With DFT-r2SCAN, we obtain for a near-interfacial C_i defect in the SiO2-on-4H-SiC(1-100) structure (depth 6.2 Å on the 4H-SiC side of interface 2, 1-C/2-Si bonded at q = +2, 4-fold Si bonded at q = -2) (remark: one site in one model; the defect moves or rebonds away from this site; its depth differs with its charge; the same calculation in HSE06 missed its lab check) a (-1/-2) charge transition level above the VBM of 4H-SiC of 2.51 eV.